Calculated properties

With DD-PBE0 on HSE06 geometries, we obtain for the gallium-silicon pair (GaAl–SiAl) in θ-alumina in No. 12 (charge 0, spin 1/2, on the Al site with 4 O at a mean 1.77 Å and the Al site with 4 O at a mean 1.77 Å, about C1 symmetry, nucleus: O with 1 Si at 1.68 Å and 2 Al at 1.90 to 1.95 Å, 1.68 Å from the atom with the most spin) (remark: this charge is never the stable one; the sign means little, as η is near 1) a ¹⁷O quadrupole coupling constant of 3.91 MHz. With LAK on r²SCAN geometries, we obtain for an O atom (bonded to 1 In and 2 Ga; 3.09 Å from the defect) at an O vacancy holding one H (charge +1; as H on metal; the missing O was bonded to 3 Ga; nearest metals Ga at 1.7 Å, Ga at 2.0 Å, Ga at 2.3 Å, Ga at 3.3 Å and In at 3.5 Å) in a-InGaO (In:Ga = 1:1) (remark: such values missed their lab check; a learned potential made the glass) a nuclear quadrupole coupling constant C_Q of ¹⁷O of 4.94 MHz. Calculations on an ordered monolayer of the phosphonic acid C4H11O3P (R-PO(OH)2 → RPO3H* + H*, R = butyl, H* on a surface anion) on bare AlN(10-10) with rev-vdW-DF2 (remark: not checked against measurements; a small difference, which magnifies errors; at one density or more, protons moved, so the layer isn't quite the equation's product) yield a ΔE per added molecule (2.59 → 3.24 molecules/nm², ΔE < 0 favorable) of -6.9 eV. Calculations on a Ga atom (with a share of the trapped electrons; neighbours O at 1.84, 1.93 and 2.01 Å; nearest metal Zn at 2.39 Å; 1.67 Å from the defect) at an O vacancy with one H 3.5 Å away (charge -1; as H on metal; the missing O was bonded to 1 Ga and 3 Zn; the metals nearest to the vacant site are Zn at 1.5 Å, Ga at 1.7 Å, Zn at 2.0 Å, In at 3.3 Å and Ga at 3.5 Å) in amorphous In-Ga-Zn oxide (In:Ga:Zn = 3:2:1) with HSE06 ΔSCF on r²SCAN geometries (remark: not checked against measurements; a learned potential made the glass; metals trap two of the electrons, and in HSE06 such forms are almost never as stable as charge +1; without the cell's charged background, about 0.2 eV higher per unit of positive charge) yield a Ga 2p chemical shift in binding energy, referenced to the average of all Ga sites in the defect-free film of -0.37 eV. With ωB97X-D3(BJ), we obtain for the product adduct in the gas-phase ligand-exchange reaction of WCl₅ with GeH₄ to give WHCl₄ and GeH₃Cl (doublet state) an entropy with respect to the infinitely separated reactants (298 K, 1 bar) of -126.4 J/(mol K), a Hirshfeld charge of the first reactant fragment of -0.19 e and an integrated spin density on the atoms of reactant 1 of 1.01. Calculations on magnesium on the aluminum sublattice at the As-core 90° Shockley partial dislocation in cubic aluminum arsenide in No. 216 (Burgers vector 1/6⟨112⟩, line along ⟨110⟩, glide plane (111), core structure: glide set, with the double-period reconstruction, one defect per 16.1 Å of line) with r²SCAN (remark: this method missed its lab check in Si; includes the potential of a charged line, which depends on the cell) yield a dislocation binding energy for a Fermi level 0.78 eV above the valence band maximum, positive if attractive of 0.80 eV and a dislocation binding energy for a Fermi level 1.18 eV above the valence band maximum, positive if attractive of 0.80 eV. Calculations on CH₃NH on Al/Cu-terminated θ-CuAl₂(101) with optB88-vdW//rev-vdW-DF2 (remark: the same calculation in rev-vdW-DF2 missed its lab check) yield a formation energy (gas-phase references: CH₄, NH₃, H₂) of -0.11 eV. Calculations on an O atom (bonded to C, and to Ir of the surface) of intact adsorbed Co(CO)3(NO) on O-covered Ir(111) (0.25 ML, fcc sites, 2×2) (0.98 nm⁻² coverage) with r²SCAN ΔSCF on r²SCAN+rVV10 geometries (remark: its lab check passed, but had no case like this; partly dissociated, with a bond stretched by over 18%; at best metastable, as a reacted form is lower) yield a BE(O 1s) relative to the Fermi edge with single-line experimental calibration of 530.64 eV. Calculations on vanadium (V, which isn't a vacancy) on Ba's site in rhombohedral BaTiO3 in R3m with DD-RSH-CAM (remark: this charge state isn't settled) yield a nearest-neighbour distance dNN of V (neighbour: O), charge 0 of 1.94 Å, a distance of the V atom from the lattice site, charge 0 of 1.12 Å, a nearest-neighbour distance dNN of V (neighbour: O), charge -3 of 2.04 Å and a distance of the V atom from the lattice site, charge -3 of 0.79 Å. With binary-encounter-Bethe (BEB) theory on G0W0 levels//ωB97X-D3(BJ), we obtain for gaseous In(CF3) (name: (trifluoromethyl)indium) (remark: not checked against measurements) a 10 eV total electron ionisation (EI) cross-section of 0.178 Å², a 12 eV total electron ionisation (EI) cross-section of 0.477 Å², a 15 eV total electron ionisation (EI) cross-section of 1.05 Å², a 20 eV total electron ionisation (EI) cross-section of 2.50 Å², a 30 eV total electron ionisation (EI) cross-section of 5.16 Å² and a 50 eV total electron ionisation (EI) cross-section of 8.07 Å². Calculations on Ti on In's site next to a vacancy of In in bixbyite In2O3 in Ia-3 (on the In site with 6 O neighbours at a mean 2.18 Å and the In site with 6 O neighbours at a mean 2.19 Å, net spin 1 μB at charge -1 and 0 μB at charge -2, in a metastable form at charge -1) with DD-r²SCAN (remark: one charge is never the lowest (negative U); the host also self-traps holes; such values missed their lab check) yield a full width at half maximum of the emission band at 0 K for hole capture at charge -2 of 0.45 eV. With r²SCAN-D4//rev-vdW-DF2, we obtain for solid Cr(C8H11N)(CO)3 (C8H11N has SMILES CN(C)c1ccccc1) (molecular solid crystallizing in P1̄, primitive cell containing 4 formula units) (remark: the same calculation in rev-vdW-DF2 missed its lab check on differences between like compounds; melting and decomposition are ignored; this method overstates metal-organics' vapor pressures, on average over tenfold) a log10 VP (Pa, 25 °C) of -3.4, a log10 VP (Pa, 100 °C) of 0.5, a log10 VP (Pa, 150 °C) of 2.4, a log10 VP (Pa, 200 °C) of 3.8 and a T_sub(P_vap = 1 Torr) of 415 K. Calculations on perovskite CaTiO3 with 1 K for Ca and 1 Nb for Ti in 8 formula units (one quasi-random cell, stress-free, space group P1, pseudocubic axes a ≤ b ≤ c, single domain at 0 K and fixed strain) with PBEsol (remark: the same calculation in r2SCAN+rVV10 missed its lab check; the perovskite cell's tilts and polarity may come from its cation order; the cell is polar, so this may be a frozen ferroelectric's response; r2SCAN+rVV10 overestimates undoped CaTiO3's permittivity) yield a lowest principal value of the static dielectric constant κ of 88.9, an intermediate principal static dielectric constant of 190 and a static dielectric constant εs (largest principal component) of 235. Calculations on Au on Si's site next to interstitial Cr in diamond cubic Si in Fd-3m (charge 0, spin 3/2, about C3v symmetry, nucleus: Si with 4 Si at 2.32 to 2.36 Å, 6.0 Å from the atom with the most spin, mean of 3 alike) with PBEsol on HSE06 geometries (remark: may be spin-contaminated; sensitive to the k-mesh) yield a local spin population from Voronoi analysis of -0.009 electrons. With DD-r²SCAN, we obtain for the sulfur-hydrogen pair (S(O)–Hᵢ) in monoclinic hafnium oxide (O site surrounded by 3 Hf atoms averaging 2.08 Å away, m_tot(q = 0) = 1 μB, m_tot(q = -1) = 0 μB) (remark: one charge is never the lowest (negative U)) a mass-weighted displacement ΔQ between charge states 0 and -1 of 4.29 amu^½ Å and a maximum atomic displacement between charge states 0 and -1 of 0.56 Å. Calculations on the band of the scissor of NH2 bonded to Ga (2 modes per cell) at the reacting site after the step N-H* + HfCl4 → N-HfCl3* + HCl on GaN(10-10), with one NH2 on each top Ga and one H on each top N (1.0 nm² cell) with rev-vdW-DF2 (remark: the product may have lower forms) yield a harmonic freq. (intensity-weighted avg.) of 1555 cm⁻¹. Calculations on an In atom (bonded to 5 O at 2.10 to 2.25 Å) in amorphous In-Zn oxide (In:Zn = 1:2) (defect-free, quenched sample 4) with r²SCAN (remark: such values missed their lab check, which had only other elements; a learned potential made the glass) yield a ¹¹⁵In quadrupole coupling C_Q (eQV_zz/h) of 100 MHz and an asymmetry parameter of the nuclear quadrupole interaction of 0.81. With r²SCAN, we obtain for tantalum interstitial migration in rutile germanium dioxide in No. 136 (path: the lowest for long-range travel along one line, charge +3) (remark: a rival form or path lies close; not checked against measurements) a lowest eigenvalue of the saddle-point elastic dipole tensor relative to the orientation-averaged ground state (positive for lattice expansion) of -16.9 eV, a middle principal value of the elastic dipole difference between the transition state and the orientational average of the ground state, positive for expansion of -5.0 eV and a ΔP_max, largest principal elastic dipole of the transition state after subtracting the orientation-averaged ground-state dipole (positive for dilatation of the crystal) of 7.2 eV. Calculations on the magnesium-silicon pair (MgSi–SiN) in beta-silicon nitride (N site surrounded by 3 Si atoms averaging 1.74 Å away, m_tot(q = +3) = 0 μB, m_tot(q = +2) = 1 μB) with HSE06 (remark: it has rearranged away from the named sites) yield a mass-weighted displacement ΔQ between charge states +3 and +2 of 5.35 amu^½ Å and a maximum atomic displacement between charge states +3 and +2 of 1.00 Å. With HSE06 + transition-state theory with r²SCAN prefactors, we obtain for interstitial H in non-crystalline In-W oxide of metal ratio In:W = 14:1 (156-atom cell, configuration 4) (remark: a learned potential made the glass; the activation energy is too high, to judge by measurements on In-Ga-Zn oxides) an activation energy of the defect diffusion coefficient, charge +1, 100–400 °C of 1.00 eV and a log10 of the pre-exponential factor of the diffusion coefficient in cm²/s, q = +1, from 100 to 400 °C of -2.4. With optB88-vdW//rev-vdW-DF2, we obtain for Al(CH₃)₃ adsorbed on Mo(321) already carrying 3.0 (CH₃)₃CN adsorbates per square nanometre (in-plane cell area 1.67 nm²) (remark: the same calculation in rev-vdW-DF2 missed its lab check on clean surfaces; it may split as it lands; an adsorbed state may be short-lived; the layer has a lower arrangement that the search missed; the search may have missed a lower arrangement of the layer; the clean surface's cell may differ in width) a ΔE_ads relative to the clean surface (positive = weaker adsorption) of 1.16 eV. Calculations on an NbOI2-type monolayer of TaOF2 (in a form with no polar shift, on its own relaxed lattice) with PBEsol (remark: not checked against measurements; it has no polar well) yield a relative energy (polar phase set to zero) of 0.0 meV per 8-atom cell. With transition-state theory on RPBE//r²SCAN+rVV10, we obtain for the reaction PHC(CH3)3* → PH* + H* + CH2C(CH3)2(g) (β-hydride elimination; the group's β H atom goes to a surface P atom that is bonded to its site) at two bonded surface atoms (Ga-PHC(CH3)3 and P-H) on GaP (110) surface, otherwise clean (A = 1.25 nm² per surface cell) (remark: not checked against measurements) a log10 k (k in s⁻¹) at 400 °C of -7.0, a log10 k (k in s⁻¹) at 550 °C of -3.3 and a log10 k (k in s⁻¹) at 700 °C of -0.7. With RPBE, we obtain for Ge at the Σ11 (113)[1-10] symmetric tilt grain boundary in fcc Rh (one solute atom per 0.84 nm²) (remark: only its sign in r2SCAN was checked against measurements) a Rice-Wang change in work of separation per solute atom, solute left in its as-cleaved position (negative if embrittling) of -0.87 eV.